Relaxed structures from a DFT study of these cases:
- tricarbonyl(trimethylenemethane)ruthenium adsorbed on a full inhibitor layer of 1,3-diisopropylimidazol-2-ylidene (bound by IiPr + H* → C9H17N2*; 0.7 per nm²) on methylated amorphous SiO2 (a model of SiOCH), with 2.8 Si-CH3 and 1.4 OH per nm²
- the reaction [C9H17N2]* + Ru(tmm)(CO)3 → [C9H17N2]Ru(tmm)(CO)2* + CO (Ru(tmm)(CO)3 = tricarbonyl(trimethylenemethane)ruthenium) at a full inhibitor layer of 1,3-diisopropylimidazol-2-ylidene (bound by IiPr + H* → C9H17N2*; 0.7 per nm²) on methylated amorphous SiO2 (a model of SiOCH), with 2.8 Si-CH3 and 1.4 OH per nm²
- the reaction Ru(tmm)(CO)3 → Ru(tmm)(CO)2* + CO (Ru(tmm)(CO)3 = tricarbonyl(trimethylenemethane)ruthenium) at a full inhibitor layer of 1,3-diisopropylimidazol-2-ylidene (bound by IiPr + H* → C9H17N2*; 0.7 per nm²) on methylated amorphous SiO2 (a model of SiOCH), with 2.8 Si-CH3 and 1.4 OH per nm²
- the reaction O-H* + Ru(tmm)(CO)3 → O-Ru(CO)3(tmm·H)* (Ru(tmm)(CO)3 = tricarbonyl(trimethylenemethane)ruthenium) at a full inhibitor layer of 1,3-diisopropylimidazol-2-ylidene (bound by IiPr + H* → C9H17N2*; 0.7 per nm²) on methylated amorphous SiO2 (a model of SiOCH), with 2.8 Si-CH3 and 1.4 OH per nm²

They can include metastable forms and reference structures, such as a clean host or a free molecule. Learned potentials proposed many of the starting structures, and made any amorphous part.

A slab (C20H42N2O59RuSi29), relaxed in r2SCAN+rVV10 with the first 34 atoms held:
153
Lattice="12.0481 0 0 -0.1842 12.0409 0 0 0 30" pbc="T T F"
H 6.495 8.504 6
H 1.397 2.37 6.221
H 5.891 4.253 6.189
H 11.44 11.547 6.235
O 0.269 11.591 6.618
O 0.771 2.226 6.933
O 8.161 3.645 7.092
H 10.633 4.226 7.212
Si 6.606 3.958 7.436
Si 6.571 8.685 7.449
Si 0.771 0.764 7.654
O 7.192 10.182 7.744
H 2.94 4.14 7.884
Si 9.444 3.98 8.027
O 5.941 2.668 8.148
O 7.549 7.546 8.092
O 5.076 8.57 8.086
O 2.237 0.405 8.21
O 6.488 5.182 8.481
O 9.145 0.083 8.704
O 11.695 0.874 8.784
O 9.067 5.368 8.81
O 3.884 10.753 8.875
O 9.703 2.679 8.951
Si 7.654 6.183 8.968
Si 7.948 10.878 9.001
Si 3.326 0.06 9.346
Si 10.2 1.178 9.301
Si 4.285 9.267 9.312
O 8.806 9.659 9.647
O 2.968 8.441 9.835
O 6.863 11.426 10.101
O 5.329 9.28 10.562
O 2.308 11.819 10.685
Si 3.017 4.298 9.332
O 3.014 5.893 9.474
O 4.475 1.163 9.666
Si 5.374 2.513 9.674
O 4.383 3.74 9.994
O 1.797 3.608 10.152
O 7.287 6.467 10.509
Si 2.843 7.025 10.583
O 6.545 2.632 10.814
O 10.329 1.081 10.904
Si 9.196 9.477 11.214
O 1.404 6.789 11.298
O 11.72 3.252 11.55
O 10.673 10.019 11.478
O 4.125 7.036 11.592
Si 1.285 3.318 11.663
O 9.011 7.959 11.712
Si 7.094 11.467 11.715
O 9.061 3.136 11.907
Si 7.663 7.09 11.942
Si 4.966 8.402 11.914
O 7.942 0.842 12.049
Si 10.483 2.296 11.968
Si 7.593 2.406 12.042
Si 1.986 0.299 12.119
O 8.16 10.336 12.098
O 1.961 1.933 12.208
O 0.304 11.834 12.308
O 6.401 7.965 12.516
O 1.681 4.572 12.652
Si 1.155 6.123 12.765
Si 11.425 10.609 12.781
O 5.865 11.288 12.753
O 3.977 9.265 12.859
O 7.971 5.95 13.016
O 0.315 9.365 13.235
O 2.723 11.64 13.263
O 10.819 1.782 13.444
O 11.706 6.13 13.385
O 7.073 2.739 13.543
O 1.943 7.172 13.747
H 9.261 3.927 13.753
Si 3.356 10.3 13.936
O 10.415 11.222 13.889
H 3.45 3.477 14.04
H 3.973 1.784 14.076
Si 1.138 8.492 14.317
Si 5.987 11.238 14.417
H 7.113 9.102 14.518
Si 10.4 0.683 14.593
O 9.211 4.343 14.625
Si 8.5 5.813 14.552
C 3.825 2.677 14.677
O 8.811 1.003 14.805
H 8.277 10.383 14.832
Si 7.433 1.849 14.907
Si 11.262 6.538 14.943
O 9.679 6.901 14.88
O 2.269 9.515 14.868
O 4.523 10.743 14.94
O 6.281 0.704 14.975
C 7.255 10.059 15.02
H 4.792 2.989 15.071
H 1.844 2.231 15.416
H 6.229 5.516 15.427
O 0.056 7.902 15.358
H 11.695 4.236 15.72
C 7.105 6.099 15.716
H 6.833 7.156 15.679
C 2.841 2.449 15.811
O 11.249 0.806 15.909
H 2.558 4.538 16.136
H 7.122 9.916 16.094
C 11.688 5.232 16.164
H 1.318 12.02 16.278
C 7.308 2.845 16.447
H 6.428 3.488 16.45
N 3.21 1.245 16.592
H 8.184 3.469 16.589
H 0.612 5.436 16.611
C 2.479 0.134 16.717
C 2.79 3.657 16.735
H 7.368 5.859 16.747
H 3.92 8.961 16.85
H 10.965 5.212 16.983
H 10.317 2.8 17.097
H 3.765 3.824 17.198
H 7.246 2.163 17.295
H 1.606 9.793 17.341
C 4.343 1.112 17.356
H 0.681 1.761 17.368
H 5.101 1.869 17.392
H 2.038 3.551 17.517
N 2.932 11.342 17.543
C 8.63 11.99 17.699
O 11.236 9.43 17.838
C 11.061 10.563 17.787
O 7.498 11.808 17.816
Ru 10.668 0.374 17.942
C 3.515 8.972 17.86
C 2.434 10.031 18.008
C 4.102 11.936 17.952
C 10.277 2.506 18.148
H 3.079 7.996 18.076
C 0.369 1.602 18.398
H 9.384 2.887 18.642
H 4.329 9.133 18.57
H 4.805 11.446 18.599
C 11.549 2.698 18.884
H 1.197 1.312 19.048
C 1.93 10.159 19.437
H 1.168 10.935 19.517
C 10.461 0.179 19.771
H 1.492 9.212 19.752
C 11.759 3.483 19.95
H 2.751 10.401 20.116
H 10.992 4.16 20.309
H 0.636 3.429 20.514
O 10.344 0.06 20.907

A slab (C20H42N2O59RuSi29), relaxed in r2SCAN+rVV10 with the first 34 atoms held:
153
Lattice="12.0481 0 0 -0.1842 12.0409 0 0 0 30" pbc="T T F"
H 6.495 8.504 6
H 1.397 2.37 6.221
H 5.891 4.253 6.189
H 11.44 11.547 6.236
O 0.269 11.591 6.618
O 0.771 2.226 6.933
O 8.161 3.645 7.092
H 10.633 4.226 7.212
Si 6.606 3.958 7.436
Si 6.571 8.685 7.449
Si 0.771 0.764 7.654
O 7.192 10.182 7.744
H 2.94 4.14 7.884
Si 9.444 3.98 8.027
O 5.941 2.668 8.148
O 7.549 7.546 8.092
O 5.076 8.57 8.086
O 2.237 0.405 8.21
O 6.488 5.182 8.481
O 9.145 0.083 8.704
O 11.695 0.874 8.784
O 9.067 5.368 8.81
O 3.884 10.753 8.875
O 9.703 2.679 8.951
Si 7.654 6.183 8.968
Si 7.948 10.878 9.001
Si 3.326 0.06 9.346
Si 10.2 1.178 9.301
Si 4.285 9.267 9.312
O 8.806 9.659 9.647
O 2.968 8.441 9.835
O 6.863 11.426 10.101
O 5.329 9.28 10.562
O 2.308 11.819 10.685
Si 3.016 4.298 9.334
O 3.008 5.893 9.483
O 4.474 1.165 9.666
Si 5.374 2.514 9.676
O 4.385 3.744 9.992
O 1.803 3.605 10.16
O 7.287 6.472 10.509
Si 2.843 7.028 10.588
O 6.533 2.636 10.83
O 10.325 1.071 10.899
Si 9.201 9.481 11.212
O 1.404 6.799 11.308
O 11.718 3.242 11.536
O 10.683 10.009 11.467
O 4.124 7.042 11.6
Si 1.279 3.312 11.665
O 9.014 7.964 11.715
Si 7.095 11.471 11.713
O 9.06 3.144 11.877
Si 7.667 7.095 11.94
Si 4.969 8.408 11.92
O 7.943 0.845 12.043
Si 10.476 2.29 11.957
Si 7.598 2.409 12.044
Si 1.991 0.296 12.124
O 8.16 10.338 12.094
O 1.963 1.932 12.22
O 0.31 11.825 12.305
O 6.404 7.962 12.523
O 1.656 4.572 12.66
O 5.858 11.304 12.747
Si 1.14 6.125 12.765
Si 11.43 10.601 12.775
O 3.987 9.267 12.874
O 7.994 5.948 13.004
O 0.319 9.351 13.231
O 2.729 11.639 13.267
O 10.786 1.78 13.428
O 11.68 6.148 13.373
O 7.122 2.738 13.563
H 9.271 3.881 13.726
O 1.924 7.153 13.773
H 3.909 2.278 13.928
O 10.413 11.2 13.871
H 3.901 4.049 13.951
Si 3.356 10.302 13.951
Si 1.134 8.492 14.327
Si 5.97 11.269 14.41
Si 8.507 5.764 14.534
Si 10.436 0.666 14.602
C 4.01 3.155 14.566
O 9.247 4.314 14.59
H 7.019 9.106 14.713
H 8.26 10.364 14.666
O 8.82 0.927 14.793
Si 7.484 1.817 14.911
Si 11.261 6.534 14.937
O 9.666 6.857 14.941
O 2.27 9.506 14.875
O 6.264 0.736 14.976
H 5.013 3.156 14.988
C 7.26 10.124 15.023
O 4.521 10.757 14.952
H 1.968 3.248 15.239
H 6.24 5.36 15.349
O 0.035 7.908 15.369
H 6.736 7.031 15.582
C 2.969 3.17 15.67
C 7.072 5.996 15.659
H 11.439 4.226 15.803
O 11.3 0.799 15.881
H 0.881 1.151 16.053
C 11.757 5.218 16.124
H 3.156 5.264 16.121
H 7.262 10.163 16.114
H 0.793 5.233 16.242
N 2.962 1.885 16.398
C 1.917 1.053 16.465
C 7.457 2.748 16.502
H 8.384 3.3 16.64
H 6.622 3.442 16.597
C 3.213 4.31 16.649
H 7.298 5.79 16.706
H 0.602 10.741 16.69
H 8.97 8.556 16.953
C 4.007 1.364 17.128
H 4.212 4.234 17.085
H 11.324 5.415 17.108
N 2.28 0.009 17.219
H 4.971 1.835 17.183
H 7.382 2.006 17.3
O 5.094 8.109 17.301
H 2.69 9.445 17.346
H 2.481 4.31 17.458
C 3.574 0.187 17.648
H 9.435 10.21 17.605
C 1.162 10.965 17.6
C 9.064 9.212 17.811
C 5.924 8.502 17.985
C 1.927 9.741 18.065
H 11.812 0.242 18.225
H 1.222 8.915 18.169
H 3.906 11.5 18.245
H 8.507 6.704 18.495
C 0.192 11.485 18.649
O 6.689 0.081 18.82
H 2.391 9.907 19.041
H 11.588 10.668 18.957
C 6.779 11.016 18.953
C 9.272 8.638 19.101
Ru 7.261 9.185 19.179
C 8.605 7.392 19.325
H 0.732 11.844 19.529
H 9.587 10.56 20.063
C 9.216 9.552 20.201
H 8.641 6.949 20.313
C 6.254 8.86 20.77
H 9.262 9.159 21.208
O 5.685 8.66 21.743

A slab (C13H36N2O56Si29), relaxed in r2SCAN+rVV10 with the first 34 atoms held:
136
Lattice="12.0481 0 0 -0.1842 12.0409 0 0 0 27.5" pbc="T T F"
H 6.495 8.504 6
H 1.397 2.37 6.221
H 5.891 4.253 6.189
H 11.44 11.547 6.235
O 0.269 11.591 6.618
O 0.771 2.226 6.933
O 8.161 3.645 7.092
H 10.633 4.226 7.212
Si 6.606 3.958 7.436
Si 6.571 8.685 7.449
Si 0.771 0.764 7.654
O 7.192 10.182 7.743
H 2.94 4.14 7.884
Si 9.444 3.98 8.027
O 5.941 2.668 8.148
O 7.549 7.546 8.092
O 5.076 8.57 8.086
O 2.237 0.405 8.21
O 6.488 5.182 8.481
O 9.145 0.083 8.704
O 11.695 0.874 8.784
O 9.067 5.368 8.81
O 3.884 10.753 8.875
O 9.703 2.679 8.951
Si 7.654 6.183 8.968
Si 7.948 10.878 9
Si 3.326 0.06 9.347
Si 10.2 1.178 9.301
Si 4.285 9.267 9.312
O 8.806 9.659 9.647
O 2.968 8.441 9.835
O 6.863 11.426 10.101
O 5.329 9.28 10.562
O 2.308 11.819 10.685
Si 3.016 4.298 9.332
O 3.012 5.893 9.479
O 4.474 1.164 9.665
Si 5.372 2.515 9.675
O 4.383 3.744 9.992
O 1.801 3.606 10.155
O 7.287 6.469 10.511
Si 2.845 7.027 10.585
O 6.529 2.638 10.829
O 10.322 1.075 10.9
Si 9.202 9.477 11.212
O 1.404 6.797 11.299
O 11.713 3.251 11.526
O 10.684 10.005 11.47
O 4.124 7.041 11.598
Si 1.275 3.313 11.659
O 9.01 7.96 11.716
Si 7.098 11.467 11.715
Si 10.47 2.301 11.949
O 9.051 3.149 11.874
Si 7.661 7.095 11.943
Si 4.965 8.409 11.918
O 7.938 0.846 12.04
Si 7.593 2.41 12.044
Si 1.99 0.297 12.124
O 8.167 10.339 12.095
O 1.957 1.933 12.215
O 0.31 11.823 12.301
O 6.4 7.969 12.522
O 1.656 4.571 12.654
Si 1.141 6.125 12.757
Si 11.429 10.602 12.777
O 5.872 11.286 12.759
O 3.977 9.269 12.866
O 7.968 5.955 13.021
O 0.316 9.352 13.238
O 2.729 11.643 13.269
O 10.785 1.794 13.42
O 11.682 6.149 13.36
O 7.111 2.732 13.563
H 9.253 3.896 13.745
O 1.928 7.154 13.763
H 3.912 2.291 13.907
H 3.916 4.061 13.926
Si 3.354 10.302 13.948
O 10.418 11.212 13.873
Si 1.135 8.488 14.325
Si 5.979 11.251 14.422
C 4.013 3.168 14.544
Si 10.436 0.681 14.593
O 9.207 4.319 14.613
Si 8.492 5.784 14.55
H 7.054 9.096 14.686
H 8.272 10.37 14.733
O 8.82 0.931 14.783
Si 7.479 1.811 14.908
Si 11.258 6.529 14.923
O 9.669 6.866 14.917
O 2.271 9.503 14.874
O 6.267 0.721 14.98
H 5.013 3.164 14.974
C 7.266 10.103 15.049
O 4.523 10.742 14.951
H 1.965 3.274 15.199
H 6.241 5.406 15.428
O 0.044 7.891 15.368
C 2.962 3.192 15.638
H 11.472 4.203 15.725
C 7.091 6.026 15.719
H 6.772 7.07 15.688
O 11.3 0.842 15.868
H 0.847 1.197 16.043
C 11.736 5.193 16.096
H 3.141 5.286 16.083
H 7.234 10.092 16.142
H 0.762 5.241 16.278
N 2.943 1.911 16.372
C 1.887 1.097 16.455
C 7.447 2.729 16.508
H 6.619 3.43 16.608
C 3.203 4.335 16.615
H 8.378 3.272 16.659
H 7.366 5.789 16.747
H 0.561 10.792 16.669
C 3.986 1.38 17.097
H 4.956 1.839 17.134
H 4.202 4.262 17.05
H 11.237 5.335 17.058
N 2.239 0.053 17.214
H 7.363 1.978 17.299
H 2.472 4.333 17.424
H 2.627 9.488 17.37
C 3.541 0.213 17.629
C 1.105 11.018 17.588
C 1.854 9.793 18.075
H 11.777 0.333 18.176
H 1.144 8.972 18.172
H 3.87 11.52 18.221
C 0.116 11.554 18.611
H 11.466 10.761 18.882
H 2.302 9.964 19.057
H 0.635 11.882 19.515

A slab (C20H42N2O59RuSi29), relaxed in r2SCAN+rVV10 with the first 34 atoms held:
153
Lattice="12.0481 0 0 -0.1842 12.0409 0 0 0 30" pbc="T T F"
H 6.495 8.504 6
H 1.397 2.37 6.221
H 5.891 4.253 6.189
H 11.44 11.547 6.235
O 0.269 11.591 6.618
O 0.771 2.226 6.933
O 8.161 3.645 7.092
H 10.633 4.226 7.212
Si 6.606 3.958 7.436
Si 6.571 8.685 7.449
Si 0.771 0.764 7.654
O 7.192 10.182 7.744
H 2.94 4.14 7.884
Si 9.444 3.98 8.027
O 5.941 2.668 8.148
O 7.549 7.546 8.092
O 5.076 8.57 8.086
O 2.237 0.405 8.21
O 6.488 5.182 8.481
O 9.145 0.083 8.704
O 11.695 0.874 8.784
O 9.067 5.368 8.81
O 3.884 10.753 8.875
O 9.703 2.679 8.951
Si 7.654 6.183 8.968
Si 7.948 10.878 9.001
Si 3.326 0.06 9.346
Si 10.2 1.178 9.301
Si 4.285 9.267 9.312
O 8.806 9.659 9.647
O 2.968 8.441 9.835
O 6.863 11.426 10.101
O 5.329 9.28 10.562
O 2.308 11.819 10.685
Si 3.022 4.312 9.321
O 3.095 5.909 9.411
O 4.472 1.158 9.659
Si 5.358 2.511 9.662
O 4.364 3.728 9.996
O 1.785 3.689 10.161
Si 2.874 7.011 10.536
O 7.36 6.372 10.561
O 6.51 2.632 10.801
O 10.287 1.069 10.905
O 1.401 6.779 11.159
Si 9.186 9.454 11.218
O 11.665 3.251 11.445
O 10.667 10.002 11.477
Si 1.214 3.352 11.637
O 4.124 7.02 11.581
O 8.997 7.941 11.74
Si 7.097 11.473 11.711
O 9.006 3.173 11.759
Si 10.41 2.344 11.911
Si 4.968 8.389 11.9
Si 7.571 2.454 12.013
Si 7.688 7.014 12.013
Si 1.965 0.323 12.108
O 7.868 0.871 12.101
O 8.171 10.35 12.092
O 1.922 1.971 12.186
O 0.272 11.884 12.286
O 6.407 7.941 12.468
Si 1.03 6.216 12.624
O 1.475 4.631 12.652
O 5.858 11.218 12.725
O 3.967 9.247 12.842
Si 11.363 10.683 12.768
O 11.535 6.474 13.059
O 7.953 5.992 13.256
O 0.264 9.479 13.307
O 2.699 11.641 13.255
O 10.722 1.896 13.409
O 7.078 2.87 13.506
O 1.852 7.203 13.643
H 3.628 3.916 13.778
O 10.305 11.328 13.803
H 3.931 2.173 13.858
Si 3.348 10.292 13.914
Si 1.107 8.523 14.288
C 3.841 3.082 14.447
Si 5.958 11.282 14.378
H 7.746 9.562 14.53
Si 10.331 0.777 14.554
Si 11.088 6.722 14.641
H 6.258 7.963 14.62
O 6.152 0.793 14.808
O 8.741 1.137 14.825
Si 7.329 1.917 14.83
O 9.58 7.299 14.751
H 4.799 3.279 14.921
H 10.95 4.292 14.906
Si 8.194 6.389 14.869
O 2.281 9.484 14.855
O 4.529 10.717 14.917
H 1.761 2.945 14.971
C 7.335 10.346 15.161
H 0.495 4.935 15.304
C 6.612 7.247 15.349
O 0.028 7.879 15.317
C 11.47 5.106 15.414
H 5.867 6.443 15.392
H 8.152 11.011 15.424
C 2.73 2.981 15.476
O 11.186 0.86 15.848
H 2.712 5.088 15.91
H 0.704 0.959 15.95
O 8.537 5.311 16.028
H 6.954 9.896 16.079
N 2.794 1.708 16.226
C 1.766 0.863 16.336
H 6.632 7.736 16.318
C 7.041 2.808 16.409
H 6.056 3.278 16.439
C 2.765 4.145 16.457
H 11.218 5.07 16.463
H 9.806 3.353 16.566
H 7.763 3.599 16.563
H 0.509 10.538 16.622
C 3.854 1.235 16.966
H 4.811 1.72 16.98
H 3.7 4.14 17.021
N 1.967 11.897 17.127
H 7.099 2.065 17.209
H 1.933 4.099 17.162
O 9.413 8.808 17.423
H 2.591 9.303 17.354
C 3.448 0.07 17.535
H 11.232 2.928 17.481
C 1.044 10.811 17.533
C 10.154 3.049 17.553
C 9.089 7.725 17.554
H 9.718 2.074 17.762
C 6.633 5.984 18.029
H 11.686 0.11 18.075
O 5.498 5.929 18.135
Ru 8.543 5.955 18.121
C 1.817 9.616 18.055
H 3.806 11.407 18.139
H 1.122 8.787 18.183
H 11.513 5.294 18.317
C 0.038 11.356 18.537
C 9.784 4.043 18.608
H 11.404 10.557 18.831
H 7.855 3.166 18.93
C 10.593 5.17 18.872
H 2.269 9.828 19.028
C 8.522 3.959 19.239
H 0.548 11.725 19.431
C 8.441 6.641 19.837
H 10.617 5.596 19.869
H 8.406 4.274 20.269
O 8.356 7.102 20.883

A slab (C20H42N2O59RuSi29), relaxed in r2SCAN+rVV10 with the first 34 atoms held:
153
Lattice="12.0481 0 0 -0.1842 12.0409 0 0 0 30" pbc="T T F"
H 6.495 8.504 6
H 1.397 2.37 6.221
H 5.891 4.253 6.189
H 11.44 11.547 6.235
O 0.269 11.591 6.618
O 0.771 2.226 6.933
O 8.161 3.645 7.092
H 10.633 4.226 7.212
Si 6.606 3.958 7.436
Si 6.571 8.685 7.449
Si 0.771 0.764 7.654
O 7.192 10.182 7.744
H 2.94 4.14 7.884
Si 9.444 3.98 8.027
O 5.941 2.668 8.148
O 7.549 7.546 8.092
O 5.076 8.57 8.086
O 2.237 0.405 8.21
O 6.488 5.182 8.481
O 9.145 0.083 8.704
O 11.695 0.874 8.784
O 9.067 5.368 8.81
O 3.884 10.753 8.875
O 9.703 2.679 8.951
Si 7.654 6.183 8.968
Si 7.948 10.878 9.001
Si 3.326 0.06 9.346
Si 10.2 1.178 9.301
Si 4.285 9.267 9.312
O 8.806 9.659 9.647
O 2.968 8.441 9.835
O 6.863 11.426 10.101
O 5.329 9.28 10.562
O 2.308 11.819 10.685
Si 3.019 4.297 9.331
O 3.028 5.893 9.461
O 4.476 1.161 9.665
Si 5.374 2.511 9.673
O 4.382 3.737 9.995
O 1.796 3.615 10.152
O 7.3 6.461 10.515
Si 2.85 7.02 10.572
O 6.547 2.63 10.81
O 10.327 1.084 10.905
Si 9.193 9.484 11.216
O 1.404 6.782 11.272
O 11.718 3.251 11.548
O 10.661 10.044 11.486
O 4.128 7.031 11.585
Si 1.283 3.318 11.661
O 9.018 7.965 11.715
Si 7.086 11.465 11.716
O 9.055 3.133 11.918
Si 7.675 7.09 11.947
Si 4.968 8.397 11.911
Si 10.481 2.296 11.973
Si 7.585 2.402 12.045
Si 1.987 0.299 12.12
O 7.936 0.838 12.052
O 8.146 10.33 12.1
O 1.963 1.933 12.202
O 0.31 11.826 12.325
O 6.403 7.955 12.515
O 1.677 4.574 12.649
Si 1.152 6.125 12.738
O 5.853 11.288 12.75
Si 11.409 10.619 12.799
O 3.978 9.255 12.857
O 8.001 5.966 13.034
O 11.694 6.147 13.346
O 0.265 9.35 13.258
O 2.735 11.641 13.254
O 10.821 1.789 13.45
O 7.05 2.738 13.54
O 1.936 7.175 13.721
H 9.217 3.89 13.752
Si 3.354 10.296 13.927
O 10.406 11.239 13.907
Si 1.128 8.484 14.31
H 3.449 1.762 14.368
Si 5.973 11.241 14.415
H 7.126 9.118 14.487
Si 10.397 0.703 14.612
H 3.118 3.487 14.567
O 9.171 4.295 14.63
Si 8.505 5.785 14.572
O 8.801 1.022 14.796
O 2.254 9.516 14.846
Si 7.416 1.85 14.905
Si 11.301 6.498 14.926
H 8.27 10.407 14.852
O 4.515 10.731 14.941
O 6.256 0.71 14.968
O 9.713 6.824 14.954
C 7.248 10.066 15.011
C 3.52 2.6 15.058
H 4.574 2.772 15.274
H 6.219 5.535 15.421
O 0.082 7.858 15.375
H 11.419 4.174 15.75
C 7.105 6.094 15.725
H 6.859 7.159 15.698
O 11.249 0.84 15.927
H 0.894 5.059 15.962
C 11.854 5.134 16.031
H 1.671 2.26 16.113
H 7.095 9.904 16.079
C 2.74 2.337 16.334
H 6.398 3.486 16.443
C 7.265 2.826 16.458
H 8.153 3.424 16.643
H 1.076 11.988 16.603
H 3.616 8.657 16.743
H 7.354 5.835 16.755
N 3.096 1.019 16.907
H 2.692 4.385 16.972
C 2.099 12.002 16.966
H 11.604 5.348 17.073
H 7.157 2.122 17.285
H 1.314 9.574 17.296
C 2.995 3.419 17.376
C 4.292 0.696 17.505
H 5.126 1.371 17.529
H 4.059 3.483 17.611
N 2.743 11.017 17.6
C 3.174 8.595 17.736
C 8.509 11.93 17.701
H 2.66 7.637 17.83
O 7.366 11.736 17.808
Ru 10.495 0.261 17.894
H 10.57 3.102 17.866
C 10.756 10.481 17.869
C 4.001 11.457 17.943
O 10.92 9.341 17.973
C 2.164 9.707 17.965
H 0.669 2.009 18.207
H 2.444 3.24 18.299
H 4.727 10.824 18.421
H 3.972 8.62 18.481
C 10.126 2.392 18.553
O 7.945 8.492 18.746
C 6.875 8.839 18.769
C 0.212 1.3 18.885
H 9.109 2.588 18.869
C 10.968 1.617 19.396
C 1.678 9.748 19.407
H 0.881 0.694 19.485
H 0.925 10.522 19.545
H 1.224 8.789 19.658
C 10.309 0.513 20.05
H 2.512 9.929 20.089
H 9.295 0.656 20.405
H 10.727 11.873 20.641

A slab (C19H42N2O58RuSi29), relaxed in r2SCAN+rVV10 with the first 34 atoms held:
151
Lattice="12.0481 0 0 -0.1842 12.0409 0 0 0 30" pbc="T T F"
H 6.495 8.504 6
H 1.397 2.37 6.221
H 5.891 4.253 6.189
H 11.44 11.547 6.235
O 0.269 11.591 6.618
O 0.771 2.226 6.933
O 8.161 3.645 7.092
H 10.633 4.226 7.212
Si 6.606 3.958 7.436
Si 6.571 8.685 7.449
Si 0.771 0.764 7.654
O 7.192 10.182 7.744
H 2.94 4.14 7.884
Si 9.444 3.98 8.027
O 5.941 2.668 8.148
O 7.549 7.546 8.092
O 5.076 8.57 8.086
O 2.237 0.405 8.21
O 6.488 5.182 8.481
O 9.145 0.083 8.704
O 11.695 0.874 8.784
O 9.067 5.368 8.81
O 3.884 10.753 8.875
O 9.703 2.679 8.951
Si 7.654 6.183 8.968
Si 7.948 10.878 9.001
Si 3.326 0.06 9.346
Si 10.2 1.178 9.301
Si 4.285 9.267 9.312
O 8.806 9.659 9.647
O 2.968 8.441 9.835
O 6.863 11.426 10.101
O 5.329 9.28 10.562
O 2.308 11.819 10.685
Si 3.019 4.297 9.33
O 3.028 5.893 9.462
O 4.476 1.161 9.665
Si 5.374 2.511 9.673
O 4.381 3.737 9.995
O 1.795 3.615 10.15
O 7.298 6.462 10.514
Si 2.849 7.021 10.572
O 6.545 2.63 10.811
O 10.325 1.083 10.905
Si 9.192 9.483 11.216
O 1.402 6.784 11.27
O 11.715 3.252 11.543
O 10.661 10.041 11.489
O 4.126 7.033 11.587
Si 1.28 3.318 11.658
O 9.016 7.964 11.714
Si 7.085 11.465 11.716
O 9.053 3.134 11.916
Si 7.672 7.09 11.947
Si 4.967 8.398 11.912
Si 10.479 2.297 11.97
Si 7.584 2.402 12.046
Si 1.985 0.299 12.119
O 7.936 0.838 12.052
O 8.146 10.33 12.1
O 1.959 1.933 12.201
O 0.307 11.827 12.32
O 6.401 7.956 12.515
O 1.671 4.575 12.646
Si 1.147 6.127 12.735
Si 11.41 10.619 12.8
O 5.853 11.288 12.752
O 3.978 9.258 12.858
O 7.997 5.963 13.031
O 11.688 6.152 13.339
O 0.27 9.354 13.259
O 2.73 11.64 13.257
O 10.821 1.791 13.446
O 7.05 2.736 13.542
H 9.215 3.89 13.745
O 1.933 7.174 13.721
Si 3.353 10.297 13.93
O 10.409 11.241 13.909
H 3.469 1.807 14.328
Si 1.127 8.484 14.312
Si 5.974 11.241 14.418
H 3.166 3.54 14.501
H 7.123 9.116 14.495
Si 10.4 0.706 14.61
O 9.167 4.292 14.624
Si 8.501 5.782 14.569
O 8.804 1.02 14.797
H 8.269 10.406 14.842
Si 7.42 1.849 14.906
Si 11.295 6.498 14.921
O 2.256 9.512 14.851
O 4.514 10.734 14.943
O 6.259 0.709 14.971
C 3.544 2.652 15.008
O 9.708 6.823 14.951
C 7.25 10.066 15.014
H 4.598 2.808 15.238
H 6.216 5.524 15.419
O 0.078 7.857 15.373
H 11.389 4.177 15.746
C 7.1 6.088 15.721
H 6.849 7.151 15.689
O 11.257 0.851 15.92
H 0.886 5.029 15.917
H 1.678 2.335 16.044
C 11.85 5.127 16.016
H 7.11 9.907 16.085
C 2.744 2.416 16.278
C 7.274 2.819 16.463
H 6.397 3.467 16.464
H 1.278 0.009 16.57
H 8.154 3.429 16.641
H 7.348 5.836 16.752
H 3.705 8.775 16.767
C 2.298 0.04 16.941
N 3.098 1.11 16.878
H 2.709 4.478 16.869
H 11.633 5.347 17.064
H 7.187 2.108 17.286
C 2.988 3.518 17.301
H 1.368 9.638 17.3
C 4.291 0.812 17.491
H 5.113 1.501 17.519
H 4.047 3.574 17.559
N 2.768 11.113 17.592
C 8.54 11.921 17.724
H 10.546 3.128 17.849
H 2.752 7.735 17.837
C 3.248 8.703 17.752
O 7.403 11.708 17.839
Ru 10.523 0.282 17.898
C 10.797 10.506 17.89
C 4.014 11.578 17.943
O 10.962 9.367 18.017
C 2.213 9.796 17.969
H 0.671 2.073 18.168
H 2.413 3.367 18.215
H 4.744 10.966 18.439
C 10.125 2.412 18.545
H 4.03 8.739 18.514
C 0.235 1.362 18.859
H 9.109 2.589 18.874
C 10.992 1.658 19.383
C 1.727 9.841 19.41
H 0.923 0.773 19.454
H 0.961 10.603 19.542
H 1.292 8.877 19.673
C 10.361 0.549 20.053
H 2.559 10.045 20.089
H 9.35 0.676 20.422
H 10.799 11.924 20.641
